Computed values

NaLiBe2As2 in P-3m1, #164 was studied in r2SCAN+D3(BJ), where its theoretical widest DOS gap near the Fermi level E_F equals 1.734 eV and its theoretical occupied-unoccupied gap equals 1.734 eV.

Cs2PdI2Cl4 in I4/mmm, #139 was studied in evGW0@PBEsol, where its theoretical widest DOS gap near the Fermi level E_F equals 1.590 eV and its theoretical occupied-unoccupied gap equals 1.590 eV.

Within DD-RSH-CAM, Mg2Cd2Se3Te in R3m, #160 is found to have a theoretical widest DOS gap near the Fermi level E_F of 1.867 eV and a theoretical occupied-unoccupied gap of 1.867 eV.

Within HSE06, a neutral As vacancy (site 3 of 4) in InAl5P2As4 in P1, #1 (supercell size: 24 atoms) (remark: doubtful: the moment doesn't fit the electron count, so bands are partly filled on this k-mesh) is found to have a theoretical widest DOS gap near the Fermi level E_F of 0.985 eV, a theoretical occupied-unoccupied gap of 0.000 eV, a total magnetic moment per cell of 0.750 μ_B and a maximum site-projected spin moment of 0.088 μ_B.

Within PBEsol, ordered Rb0.75K0.25H in Pm-3m, #221 is found to have a theoretical widest DOS gap near the Fermi level E_F of 2.396 eV and a theoretical occupied-unoccupied gap of 2.396 eV.

As measured, undoped AgAlTe2 (chalcopyrite, I-42d) has a band gap of 2.27 eV (300 K). A Cd dopant on an Ag site in chalcopyrite AgAlTe2 (1 of 8 replaced) was studied in HSE06, where its theoretical widest DOS gap near the Fermi level E_F equals 1.815 eV and its theoretical occupied-unoccupied gap equals 0.000 eV.

Within HSE06, a Pt dopant on a Pd site in half-Heusler ZrPdGe (1 of 16 replaced) is found to have a theoretical widest DOS gap near the Fermi level E_F of 0.870 eV and a theoretical occupied-unoccupied gap of 0.870 eV.

Ca3Zr3Te3S2O16 in P1, #1 (pair arrangement: intermediate) was studied in HSE06, where its theoretical widest DOS gap near the Fermi level E_F equals 2.910 eV, its theoretical occupied-unoccupied gap equals 2.910 eV and its pair binding energy (negative = bound) equals -0.130 eV.